amorphous InGaZnO<sub>4</sub>, O atom (neighbours Ga at 1.87 Å (which has 4 O), Zn at 2.09 Å (3 O), In at 2.09 Å (6 O); 3.26 Å from the defect) at an O vacancy (charge 0; the missing O was bonded to 2 Ga and 1 Zn; nearest metals Ga at 2.3 Å, Zn at 2.7 Å, Ga at 3.1 Å, Ga at 3.2 Å and Zn at 3.5 Å), 1 eV broadening applied, energy calibrant: measured ZnO peak by r²SCAN with half a core hole (remark: such values missed their lab check; a learned potential made the glass; includes a lasting rearrangement of the glass) -> O K-edge absorption onset at a cross section of 0.25 Mb 531.61 eV, O K-edge XAS intensity-weighted average energy (IWAE, 528–548 eV) 538.45 eV, photon energy of the 1st of 2 absorption maxima at the oxygen K edge 534.0 eV, hν at the 2nd of 2 O K-edge absorption maxima 538.6 eV